First-principles data

| Crystal | Space group | System | Method | Remark | Result |
|---|---|---|---|---|---|
| Pt5Ni3Ge7Si | Pm | Al substituting for Ge (site 7 of 7), 1 in 21 | DFT-HSE06 | - | DOS within ~0.4 eV of EF 0.215 states/eV per atom |
| BiSb3Te3S3 | Pm | - | MS0 | doubtful: it includes the strain energy of another functional's geometry | excess enthalpy over a mechanical mixture of P21/m BiSb3S6 and P21/m BiSb3Te6 29.56 meV per atom |
| trigonal Sr3SSe2 | P-3m1, #164 | - | DFT (LDA) | - | hole effective mass (harmonic mean over directions) 0.422 m_e |
| rhombohedral ordered Ga0.2Al0.8As0.2Sb0.8 | R3m, #160 | - | DFT-HSE06 | - | calculated direct gap Eg,dir 0.407 eV; hole effective mass (harmonic mean over directions) 0.170 m_e |